{"formula": "D019 SnFe₃(0001) surface", "sg": "P6₃/mmc", "case": "terminated by SnFe3 over SnFe3", "xc": "r²SCAN", "Δz of surface Fe (positive away from the slab center) [Å]": -0.10, "Δz of surface Sn (positive away from the slab center) [Å]": 0.34}
{"formula": "monoclinic VZrO₄(010) surface", "sg": "P2/c", "case": "terminated by 2 O over Zr", "xc": "r²SCAN+U", "Δz of surface O (positive away from the slab center) [Å]": 0.02}
{"formula": "orthorhombic PdYSi₂(100) surface", "sg": "Pnma", "case": "terminated by half a layer of Pd over Y", "xc": "r²SCAN", "Δz of surface Pd (positive away from the slab center) [Å]": -0.35}
{"formula": "alpha-Mg3Bi2", "sg": "P-3m1", "case": "(01-11) surface, ending in Bi over Mg", "xc": "r²SCAN+rVV10", "Δz of surface Bi (positive away from the slab center) [Å]": 0.22}